Calculated properties

α-Al2O3 (R-3c), interstitial C, net spin 1 μB at charge +3 and 0 μB at charge +2 by r²SCAN (remark: the same atoms are lower as another defect; such energies were too low in their lab check) => photon energy of vertical emission on electron capture at charge +3, if radiative 2.85 eV, vertical optical transition energy for hole ionization at q = +3 4.30 eV
low-density amorphous InGaZnO4 (5.53 g/cm³), Ga atom (bonded to 4 O at 1.82 to 1.88 Å) (the lower in coupling of 2 such), sample 1, generated by quenching, no defect introduced by HSE06 on r²SCAN geometries (remark: such values missed their lab check; a learned potential made the glass; the sign means little, as η is near 1) => C_Q(⁷¹Ga) 13.0 MHz
monoclinic Hf0.5Zr0.5O2, space group P21/c, doped with beryllium (3.12% of cation sites) and containing 1.56% compensating oxygen vacancies, zero external stress, random alloy modelled by one Zr16Hf15BeO63 SQS by r²SCAN+rVV10 => average dynamical charge of Be, Born (transverse) 2.03 e, average dynamical charge of Hf, Born (transverse) 5.16 e, average dynamical charge of Zr, Born (transverse) 5.22 e, average dynamical charge of O, Born (transverse) -2.59 e
vapor-phase elimination of atomic Cl from MoCl3Br2 to give MoCl2Br2 by ωB97M-V//ωB97X-D3(BJ) (remark: not checked against measurements) => dissociation energy at 0 K 1.68 eV
Cu2O(100) with 5.6 bridging OH/nm² (model of native copper oxide), reaction Mo(C6H6)2 → C12H11Mo* + H* (by C-H scission), 1.43 nm² periodic slab, gas held at 10 Pa by transition-state theory on rev-vdW-DF2//r²SCAN+rVV10 (remark: this method missed its lab check on sticking probabilities; a lower path may exist) => Arrhenius activation energy Ea with the adsorbed state as initial state, T = 250 °C 1.40 eV, log10 k_fwd (k_fwd in s⁻¹, adsorbed reactant) at 250 °C -0.4, log10(k_rev/s⁻¹) at 250 °C -1.3
orthorhombic PdSi (palladium silicide) (Pnma) by RPBE + defect scattering theory (remark: not checked against measurements; this defect holds the excess only below a site fraction of about 5e-03 at 400 °C) => Δρ0 per at.% excess Si, Pd-vacancy-compensated, dilute limit 35.6 uOhm cm
gaseous GaMe(OSiMe3), name: methyl(trimethylsiloxo)gallium by ωB97X-D3(BJ) => net Hirshfeld charge on the Ga atom 0.40 e, Hirshfeld charge of the methyl ligand -0.11 e, Hirshfeld charge on the trimethylsiloxo ligand -0.30 e, Hirshfeld spin density on Ga 0.68, Hirshfeld spin population of the methyl group 0.20, Hirshfeld spin population on the trimethylsiloxo ligand 0.11
the product complex of the gas-phase silylation MoOF4 + SiH4 → MoO(SiH3)F3 + HF, singlet by PW6B95-D3(BJ)//ωB97X-D3(BJ) (remark: not checked against measurements) => H_rel (298 K, separated reactants as zero) 65.5 kJ/mol
surface reaction NH2* + O* ⟶ NH* + OH* on the Ru(10-11) slab by harmonic transition-state theory on RPBE//rev-vdW-DF2 (remark: the barrier may be too low, as DFT didn't follow the whole path) => log10 k_fwd (s⁻¹ per site, unit coverages) at 200 °C 3.6, log10 k_fwd (s⁻¹ per site, unit coverages) at 300 °C 5.2, log10 k_fwd (s⁻¹ per site, unit coverages) at 400 °C 6.3, log10 of the reverse rate constant in s⁻¹ at 300 °C, per site at unit coverages 5.8
O vacancy with 2 added F atoms near the amorphous HfO2/amorphous In2O3 interface, d_int = 0.6 Å (in a-In2O3, from interface #1) by HSE (remark: one site in one model; this method missed its lab check) => isotropic O-17 hyperfine coupling constant of the atom with the largest spin density, charge state +1 -59.0 MHz
F on O's site in amorphous In-Ga-Zn oxide (In:Ga:Zn = 5:1:6), at an O site originally bonded to Zn at 1.90 Å, Zn at 1.93 Å, In at 2.09 Å, Fermi level at the conduction band minimum, against ½F2 and ½O2 by DD-PBE0 (remark: a learned potential made the glass; not checked against measurements; one site in one model; includes a lasting rearrangement of the glass) => E_form, charge state +1 -1.18 eV
MoF6 adsorbate on the (101) surface of α-cristobalite SiO2 bearing 2.4 Me3SiO– and 2.4 OH groups per nm², molecularly adsorbed at 0.61 per nm² by r²SCAN+rVV10 (remark: one of several forms of this termination) => q_ads (Bader, net) -0.08 e, vacuum level shift upon adsorption 0.10 eV